Zr_i in amorphous Ru80P20, atom relaxed after insertion at the largest voids, unweighted mean over sites by RPBE on r²SCAN geometries (remark: not checked against measurements; a learned potential made the glass; other atoms move most in some hops) → solution energy at the saddle point of the lowest-barrier hop, relative to bulk Zr 1.09 eV
initially bare Si(100), with buckled dimers (p(2×2)), then modified (added HF: 3.4 per nm²), recoil ejection of H from the surface, kick along the outward normal to the H atom, which has 1 H-Si bond to the surface and lies 0.08 Å below the highest atom, 1.18 nm² cell at 0 K, one trajectory after a recoil of 3.698 eV by r²SCAN molecular dynamics → backward pull on the H atom 2.14 fs into the trajectory 2.96 eV/Å, backward pull on the H atom 4.97 fs into the trajectory 2.45 eV/Å, backward pull on the H atom 9.25 fs into the trajectory 0.78 eV/Å, backward pull on the H atom 15.4 fs into the trajectory 0.31 eV/Å
ZrSi2 (space group Cmcm), Sc on Zr's site, rich limits set by the pure elements or spontaneous vacancies, ignoring other compounds by r2SCAN (remark: not checked against measurements) → dissolution energy of Sc from bulk Sc (Zr-rich) -0.27 eV, dissolution energy of Sc from bulk Sc (Si-rich) -1.85 eV
dissociation of adsorbed CH3F into adsorbed CH3 and F on Rh(100) by harmonic transition-state theory on rev-vdW-DF2 (remark: this method missed its lab check on barriers; a lower path, on which other bonds change too, may exist) → log10 of the rate constant of the forward reaction in s⁻¹ at 200 °C -0.6, log10 of the rate constant of the forward reaction in s⁻¹ at 300 °C 1.8, log10 of the rate constant of the forward reaction in s⁻¹ at 400 °C 3.5, log10 of the reverse reaction rate per site in s⁻¹ at unit coverages and 300 °C -4.1, log10 of the reactive uptake coefficient per gas-surface collision at T = 300 °C -10.5
wurtzite AlN co-doped with Ca (16.7% of cation sites) and Si (16.7% of cation sites), (0001) film, εxx = εyy = +3%, single SQS cell (Al32Ca8Si8N48), lowest unconstrained switching pathway found, 48 f.u. switched by LDA (remark: not checked against measurements) → polarization reversal barrier 56.0 meV per formula unit
Al-site Co at the commensurate NiAl(110)/3C-SiC(111) heterointerface, Si-terminated on the SiC side, 1.16 nm² of interface per solute atom, surface cell ratio 10:14, relative rotation 10.9°, residual SiC strain 1.4% / -0.6% by PBEsol (remark: not checked against measurements; an idealized interface, with no sites tried inside the SiC) → solute segregation energy to the energetically preferred site from a substitutional site in bulk NiAl (negative if bound) -0.33 eV
monoclinic (P21/c) ZrO2 with Ga on 9.38% of the cation sites and V on 9.38% of the cation sites, stress-free, one quasi-random Zr26Ga3V3O64 cell by HSE06 (remark: not checked against measurements) → calculated bandgap (counting any defect levels) 3.75 eV
sinoite (Si2N2O), B-on-Si substitution adjacent to a B-on-Si substitution, charge -1, spin 1/2, about C1 symmetry, nucleus: B with 1 O at 1.46 Å and 3 N at 1.55 to 1.68 Å, part of the defect, 1.68 Å from the atom with the most spin by r²SCAN on HSE06 geometries → boron-11 quadrupole coupling constant (QCC) 0.74 MHz, Voronoi spin population of the atom -0.014 electrons
diffusion of the pair of substitutional S and a vacancy on Si sites along the Σ3 (111)[1-10] symmetric tilt grain boundary in fluorite NiSi2 by r2SCAN (remark: not checked against measurements) → defect segregation energy, E_seg, from the NiSi2 bulk to the boundary (negative for attraction) -0.10 eV
dissociation of adsorbed HCOOH into adsorbed HCOO and H on PF3-precovered Ir(111) (2.9 PF3 per nm²), lateral cell area: 1.03 nm² by RPBE//rev-vdW-DF2 → transition-state energy relative to the adsorbed reactant 0.48 eV, reverse Ea relative to isolated adsorbed products 0.80 eV, transition-state energy relative to that on the clean surface, both referenced to the gas phase 0.13 eV
Ru (space group P63/mmc, hexagonal), (0001) cleavage through a layer of substitutional V on Ru sites, 3.95 V atoms/nm² (1 per 4 primitive in-plane cells), charge-neutral supercell, cleavage plane between atomic layers 2.13 Å apart, V in the crystal prior to cleavage by r2SCAN (remark: r2SCAN probably overstates the clean faces' magnetism) → V Bader charge 1.16 e, shortest vanadium-ruthenium distance 2.636 Å, dilation normal to the plane of the sheet -0.05 Å
atomic Cl adsorbed on Si-terminated Mo3Si(110) precovered with 3.7 PF3 per nm², 1.35 nm² cell by optB88-vdW//rev-vdW-DF2 (remark: the same calculation in rev-vdW-DF2 missed its lab check on clean surfaces) → binding energy to the surface (negative if bound) -3.26 eV, shift in adsorption energy vs. the clean surface (positive if weaker) 0.05 eV
wurtzite GaN (space group P63mc), Cd on Ga's site next to Sn on Ga's site, charge +1, spin 1/2, about Cs symmetry, nucleus: Cd with 4 N at 2.13 to 2.25 Å, part of the defect, 2.25 Å from the atom with the most spin by DD-PBE0 on HSE06 geometries → Voronoi spin population of the atom 0.043 electrons
wurtzite AlN (space group P63mc), Os on Al's site, net spin 3 μB at charge -2 and 2 μB at charge -3 by HSE06 → total mass-weighted distortion ΔQ (-2/-3) 3.62 amu^½ Å, largest atomic displacement between the -2 and -3 charge states 0.24 Å
perovskite BaZrO3 supercell of 8 formula units with 1 Ba vacancy and 1 O vacancy, most favourable arrangement found, vanishing stress tensor, Amm2, pseudocubic setting with a ≤ b ≤ c by LDA (remark: the same calculation in PBEsol on the r2SCAN+rVV10 structure missed its lab check) → ε∞ along a 4.80, high-frequency dielectric constant along b 4.80, ε^∞_cc 4.71
interstitial Sc in 42% H a-SiC:H, net charge +3, mean of per-cell minimum-energy sites by r2SCAN (remark: the glass is a bond-switching model; charge or spin leaves the guest in some cells) → total magnetic moment 0.0 Bohr magnetons